First-principles data

- bare (110) face of tungsten, Hf(NO3)4 adsorbed on a full inhibitor layer of acetic acid (bound by AcOH → C2H3O2* + ½ H2; 7.4 per nm²), 1.48 nm² cell: transition-state theory on r2SCAN+rVV10 (remark: not checked against measurements; the adsorbed precursor is ionized, so this holds only at about one per cell; with estimated vibrations) Arrhenius activation energy for molecular desorption (250 °C) 0.82 eV, log10 of the pre-exponential for desorption of the adsorbed molecule without reaction, in s⁻¹, at 250 °C 17.7, lg(k_des/s⁻¹), molecular desorption, T = 150 °C 7.9, lg(k_des/s⁻¹), molecular desorption, T = 250 °C 9.8, lg(k_des/s⁻¹), molecular desorption, T = 350 °C 11.0
- amorphous HfO2 with 6.7 OH per nm², tetrakis(dimethylamido)hafnium adsorbed on a full inhibitor layer of iodoethane (bound by EtI → C2H5* + I*; 1.7 per nm²), less one molecule per cell,, 1.19 nm² cell: transition-state theory on r2SCAN+rVV10 (remark: not checked against measurements; one patch of a glass that a learned potential made; with estimated vibrations) Arrhenius activation energy for molecular desorption (250 °C) 1.49 eV, log10 of the pre-exponential for desorption of the adsorbed molecule without reaction, in s⁻¹, at 250 °C 22.8, lg(k_des/s⁻¹), molecular desorption, T = 150 °C 5.0, lg(k_des/s⁻¹), molecular desorption, T = 250 °C 8.4, lg(k_des/s⁻¹), molecular desorption, T = 350 °C 10.7